Within r2SCAN meta-GGA, cubic GaZr3 [Pm-3m] is found to have an energy of formation of -0.4 eV/atom.
Within r2SCAN meta-GGA, Au4Sn3 [I-43d] is found to have an energy of formation of 0.0 eV/atom.